Computed values

fluorinated monoclinic HfO2(-111), with 18.3 F per nm², reaction Hf* + 4 F* + 2 Zn(C2H5)2(g) → Hf vacancy + HfF2(C2H5)2(g) + 2 ZnF(C2H5)(g) at a top Hf atom (originally bonded to already come out onto the surface, 6.3 Å from its site, and has 6 F), in a rebuilt form of the surface, 1.31 nm² cell | r2SCAN+rVV10 (remark: this method missed its lab check on which materials etch; the surface has many rebuilt forms, and lower ones may exist; the surface is metastable, as it has a lower form) | ΔE_overall per atom removed 5.07 eV
amorphous InGaZnO4 surface with OH at an areal density of 6.9 nm⁻², F atom (in F6Mo; bonded to Mo, and to In of the surface; one of 2 alike) of reacted MoF6 (turned into F6MoO (with O from the slab, on In and Zn)), adsorbed at a surface density of 0.86 × 10¹⁴ per cm² | r2SCAN ΔSCF on r2SCAN+rVV10 geometries (remark: not checked against measurements; one small patch, and a learned potential made the glass; the surface is metastable, as it has a lower form; other products may be lower) | F 1s binding energy shift relative to F bonded to Mo in gas-phase MoF6 -3.45 eV | F 1s CLS in the initial-state approximation, relative to F bonded to Mo in isolated MoF6 molecules -2.37 eV | electronic relaxation part of the fluorine 1s XPS shift, referenced to F attached to Mo in MoF6 vapour -1.08 eV
anatase TiO2 (I41/amd, No. 141), Fe_Ti defect, charge +2, spin 2, about Cs symmetry, nucleus: O with 1 Fe at 1.83 Å and 2 Ti at 2.04 to 2.06 Å, 1.83 Å from the atom with the most spin, mean of 2 alike | HSE06 (remark: a lower, rearranged state exists) | smallest-magnitude principal value of the ¹⁷O hyperfine tensor 3.83 MHz | ¹⁷O principal hyperfine coupling constant (middle by magnitude) -6.56 MHz | oxygen-17 hyperfine interaction tensor eigenvalue farthest from zero -20.8 MHz | core-polarization contribution to the ¹⁷O isotropic hyperfine coupling constant 4.65 MHz
Ti (P63/mmc, No. 194), Mo_Ti defect | r2SCAN (remark: not checked against measurements) | dissolution energy of Mo, referenced to bulk Mo 0.58 eV
4H-SiC (space group P6₃mc) in which In replaces 2.08% of the Si atoms (1.0×10²¹ cm⁻³), neutral dopant in a periodic supercell, hexagonal site with 4 C neighbors, undoped r2SCAN lattice parameters, 3m site symmetry, without SOC | HSE06 on r2SCAN geometries (remark: not checked against measurements) | calculated band gap of the pristine host 3.136 eV
amorphous oxide with a metal composition of In:Ga:Zn = 1:3:2, O atom (bonded to 1 Ga and 2 Zn; 1.86 Å from the defect) at an O vacancy holding two H (charge +2; as one H on metal and a hydroxyl; the missing O was bonded to 2 Ga and 1 Zn; nearest metals Ga at 1.7 Å, Zn at 1.9 Å, Ga at 2.5 Å, Ga at 3.1 Å and In at 3.5 Å) | HSE06 on r2SCAN geometries (remark: such values missed their lab check; a learned potential made the glass) | oxygen-17 quadrupolar coupling C_Q 3.64 MHz
ordinary germanium-germanium bond near the boundary between nitridated GeO2 and the Ge(001) surface, 1.1 Å into the Ge from interface 2, total charge 0, reaction: among the atoms of Ge-Ge + H2O, a step that breaks Ge-Ge and O-H and forms Ge-H and Ge-H | HSE06 (remark: one path at one site in one model; a more direct path may be much lower; not checked against measurements) | activation energy of the forward reaction 2.25 eV | barrier height for the reverse reaction 1.20 eV
CH3CH(CH3)NCCH3 adsorbed on Al-terminated θ-CuAl2(001) | RPBE//rev-vdW-DF2 (remark: the same calculation in rev-vdW-DF2 missed its lab check) | formation energy (gas-phase references: CH4, NH3, H2) 5.03 eV
reaction Ti(N(CH3)2)2(C2H5)Cl* → Ti(N(CH3)2)2(C2H4)Cl* + H* on Al-terminated Al3Ti(110) | optB88-vdW//rev-vdW-DF2 (remark: this method puts whole depositions too far uphill) | reaction energy E_rxn, non-interacting separate adsorbates 0.44 eV
one ruthenium atom incorporated on the scandium sublattice of Al3Sc at 2.6 Å below the Al/Sc-terminated (111) face | BEEF-vdW on rescaled rev-vdW-DF2 geometries (remark: the same calculation in rev-vdW-DF2 missed its lab check on pure metals) | substitution energy of Ru for Sc relative to bulk Ru and bulk Sc 0.69 eV | E_seg (vs. equivalent site 4.9 Å deep, negative when this site is preferred) -0.73 eV
(11-22)[1-100] STGB in hcp Os | PBEsol with spin–orbit coupling + Landauer transport (remark: the same calculation in r2SCAN missed its lab check) | area-specific resistance 0.547 fΩ m² | mean electron reflectivity 42.0 % | Landauer G/A 0.7669 ×10¹⁵ S/m²
hydroxylated α-Al2O3(0001), with 15.3 bridging OH per nm², after replacing 10.2 OH per nm² by Cl, 1.37 nm² cell | HSE06//r2SCAN+rVV10 (remark: a rebuilt layer, which a real surface needn't reach) | Ev of the slab relative to E_vac -8.70 eV | conduction band edge position of the slab vs. vacuum -3.23 eV
reaction Zr(CH3)(Cp)* → Zr(CH3)* + (Cp)* on Si-terminated ZrSi2(021) (axes c < a < b) | optB88-vdW//rev-vdW-DF2 (remark: the same calculation in rev-vdW-DF2 missed its lab check) | barrier height from the adsorbed reactant to the transition state 2.05 eV
bimolecular gas-phase exchange Ti(CH3)Cl3 + Al(CH3)3 → Ti(CH3)2Cl2 + Al(CH3)2Cl | r2SCAN-D4//ωB97X-D3(BJ) (remark: not checked against measurements) | ΔH_rxn at 298 K 7.2 kJ/mol
breaking of the Ge-O bond in a cluster model of GeO2, GeCl2(OH)-OGeH3, on reaction with HF2⁻ in the aqueous phase, associative attack at 1 molar etchant, with 3 more water molecules included explicitly | ωB97M-V/SMD//B3LYP-D4 (remark: this method missed its lab check; the change with temperature is unreliable) | Gibbs free energy barrier at 80 °C (largest rise from the reactants or any preceding minimum) 43.9 kJ/mol | log10 of the pseudo-first-order Eyring rate constant per bond in s⁻¹ at 80 °C and 1 mol/L etchant 6.4
monoclinic (P21/c) ZrO2 with Sr on 3.12% of the cation sites and compensating vacancies on 1.56% of the O sites, clamped to the polar phase's (001) plane at +3% biaxial strain, in its own lowest orientation, one quasi-random Zr31SrO63 cell | r2SCAN+rVV10 | mass per unit volume 5.672 g/cc | effective phonon frequency of the polar modes 334 cm-1
clean (111) surface of copper, reaction Ru(tmm)(CO)3 → Ru(tmm)(CO)2* + CO* (Ru(tmm)(CO)3 = tricarbonyl(trimethylenemethane)ruthenium) at a full inhibitor layer of aniline (bound by aniline → C6H6N* + ½ H2; 5.4 per nm²), 1.48 nm² periodic slab, gas held at 10 Pa | transition-state theory on rev-vdW-DF2//r2SCAN+rVV10 (remark: not checked against measurements; a higher saddle may lie on the way; a surface atom is drawn up, over an unknown barrier; an unconfirmed saddle; with estimated vibrations) | kB T² d ln k/dT for the reaction from the adsorbed state at 250 °C 2.13 eV | log k (base 10, k in s⁻¹) for the surface reaction from the adsorbed state at 250 °C -7.4 | log10(k_rev/s⁻¹) at 250 °C 10.7 | log10 of the forward turnover frequency in s⁻¹ at 250 °C, neglecting the reverse reaction -19.0
RuAl(110) (clean surface), surface Ru atom (bonded to 6 Al and 4 Ru, and to F of the adsorbate; level with the adsorbate-free surface's top heavy atom; one of 3 alike) beside reacted SF4 (split into FS (on Ru), F (on Al) and 2 × F (on Al and Ru)), adsorbed at a surface density of 1.00 × 10¹⁴ per cm² | r2SCAN ΔSCF on r2SCAN+rVV10 geometries (remark: its lab check passed, but had no case like this; its calibration, in a metal, may not carry over; other products may be lower) | Ru 3d5/2 binding energy (referenced to the Fermi level, calibrated to one measured line) 278.47 eV
ring-opening step cyclo[CCHCHCHCH]* -> CHCHCHCCH* on the Ru(10-11) surface | optB88-vdW//rev-vdW-DF2 (remark: the same calculation in rev-vdW-DF2 missed its lab check) | barrier height from the adsorbed reactant to the transition state 0.49 eV
complex formed between MoOCl4 and SiH3OH in the gas phase before they react to yield MoO(OSiH3)Cl3 and HCl, singlet; second reactant: a molecular model of a lone silanol, in its smallest model; surface modeled: silica | r2SCAN-D4//ωB97X-D3(BJ) (remark: not checked against measurements) | enthalpy change from the free reactants at 298 K -51.3 kJ/mol
gaseous MoCl3(NEtMe), name: trichloro(ethylmethylamido)molybdenum | binary-encounter-Bethe (BEB) theory on Hartree-Fock orbitals with an ωB97M-V threshold (remark: not checked against measurements; Hartree-Fock's electronic state may differ from DFT's) | Maxwellian electron-impact ionization rate coefficient at Te = 2 eV 4.5e-16 m³/s | Maxwellian electron-impact ionization rate coefficient at Te = 3 eV 3.8e-15 m³/s | Maxwellian electron-impact ionization rate coefficient at Te = 5 eV 2.7e-14 m³/s | Maxwellian electron-impact ionization rate coefficient at Te = 10 eV 1.5e-13 m³/s
TiSi2 (Fddd), free-standing 1.24 nm thick (010) film, with a the shortest axis and c the longest, 18 atomic layers, both faces Si-terminated and cut 0.72 Å above the next Ti layer, 300 K, current along [10-1] | r2SCAN (remark: not checked against measurements) | ballistic conductance per unit width at E − EF = -0.2 eV 8.30 G₀/nm | ballistic conductance per unit width at E − EF = -0.1 eV 7.66 G₀/nm | ballistic conductance per unit width at E − EF = +0.1 eV 7.15 G₀/nm | ballistic conductance per unit width at E − EF = +0.2 eV 6.48 G₀/nm
polar o-ZrO2 co-doped on the cation sublattice with Sr (3.12%) and Mo (3.12%), zero external stress, one Zr30SrMoO64 SQS supercell, one domain, index 1 for the long axis and 3 for the polar axis, pointing along P relative to fluorite | PBEsol (remark: not checked against measurements) | stiffness matrix element C11 314 GPa | stiffness matrix element C22 353 GPa | stiffness matrix element C33 340 GPa | stiffness matrix element C23 119 GPa | stiffness matrix element C13 96 GPa | stiffness matrix element C12 124 GPa
a-SiO2 slab with 4.1 surface OH per nm², reaction Mo(CO)6 → Mo(CO)5* + CO at a full inhibitor layer of (dimethylamino)trimethylsilane (bound by SiMe3(NMe2) + H* → SiC3H9* + C2H7N; 2.8 per nm²), 1.45 nm² periodic slab, gas held at 10 Pa | transition-state theory on r2SCAN+rVV10 (remark: not checked against measurements; one patch of a glass that a learned potential made; the slab has a lower form; with estimated vibrations) | log10(r_net / s⁻¹) per site at 150 °C, competing reactions neglected -20.1 | log10(r_net / s⁻¹) per site at 250 °C, competing reactions neglected -16.3 | log10(r_net / s⁻¹) per site at 350 °C, competing reactions neglected -13.8
Ir (Fm-3m), in tension along [110], other stresses relaxed | PBEsol (remark: the same calculation in r2SCAN missed its lab check; in r2SCAN an instability sets in before the peak) | ideal tensile strength (first maximum of the true stress) 31.5 GPa
third intermediate in the aqueous cleavage of the Si-N bond of Si(OSiH3)2(NH2)-NHSiH3 (a cluster model of silicon oxynitride) by acid hydrolysis with H3O⁺, 3 further explicit waters, etchant at 1 mol/L, associative path; at this point: adduct | ωB97M-V/SMD//B3LYP-D4 | WBI(Si–N_leaving) 0.45 | IAO partial charge of the central Si 1.84 e | IAO partial charge of the leaving nitrogen atom -0.93 e
cubic Y2O3, (V_O + Si_Y) complex, most stable geometry for each charge state | HSE06 (remark: the supercell may bias an open shell's anisotropy; its two charges lie on unlike sites or axes; not checked against measurements) | ε(+2/+1) − E_VBM at ΔV/V = -1.5% (hydrostatic) 4.048 eV | ε(+2/+1) − E_VBM at ΔV/V = +1.5% (hydrostatic) 3.961 eV | (+2/+1) transition level above the valence band maximum under -2% biaxial (001) in-plane strain, for the lowest-energy orientation 4.026 eV | (+2/+1) transition level above the valence band maximum under +2% biaxial (001) in-plane strain, for the lowest-energy orientation 3.848 eV | CTL (+2/+1) from the valence band edge at -1% strain, [110] uniaxial loading, most favourable orientation 4.012 eV | CTL (+2/+1) from the valence band edge at +1% strain, [110] uniaxial loading, most favourable orientation 3.983 eV
pair of neutral Tc and La atoms in vacuum, b = 0 trajectory on the lowest electronic state found, as a function of relative translational energy | scalar-relativistic LDA (remark: not checked against measurements) | distance of closest approach r0 at E = 1000 eV 0.711 Å | distance of closest approach r0 at E = 3000 eV 0.515 Å
CoSi2 (Fm-3m, No. 225), CaF2-type, (100) biaxial tension, equal in-plane strains, zero out-of-plane normal stress | r2SCAN (remark: past the first instability in r2SCAN) | smallest elastic wave modulus when biaxially strained by 14% -4.4 GPa | smallest elastic wave modulus when biaxially strained by 16% -105.8 GPa | smallest elastic wave modulus when biaxially strained by 18% 0.1 GPa | smallest elastic wave modulus when biaxially strained by 20% 8.7 GPa
gas-phase DEA reaction SiHClI + e⁻ → SiClI + H⁻ | PBE0-D3(BJ)//ωB97X-D3(BJ) (remark: not checked against measurements) | thermochemical threshold at 0 K 1.53 eV
Rh thermal ALD on Rh(211) with Rh(CH2CHCH2)(CO)2 as the precursor and H2O as the co-reactant, doses: 10 Pa for 2 s then 100 Pa for 10 s, with 5 s purges | a mean-field microkinetic model on rev-vdW-DF2 (worse than guessing on published processes) (remark: this model missed its lab check; every site acts as a step edge in the model; the precursor already loosens a ligand as it lands; the model has no sink for the precursor's carbon, so any that stays limits growth; no growth of Rh, with solid C favoured; that may be false, as this functional puts deposition too far uphill) | net per-cycle Rh growth at 100 °C 0.11 atoms/nm²
cubic GaP, Sb_Ga defect, q = +2, n_def = 1 × 10²⁰ cm⁻³, no scattering by free carriers | r2SCAN + T-matrix and Boltzmann transport (remark: this method missed its lab check on dopants that give free carriers) | mean rate of pure mass-difference scattering of phonons by defects at 0.5 THz 0.0053 ns⁻¹ | mean rate of pure mass-difference scattering of phonons by defects at 1 THz 0.11 ns⁻¹ | mean rate of pure mass-difference scattering of phonons by defects at 1.5 THz 0.83 ns⁻¹ | mean rate of pure mass-difference scattering of phonons by defects at 2 THz 6.2 ns⁻¹ | mean rate of pure mass-difference scattering of phonons by defects at 3 THz 34 ns⁻¹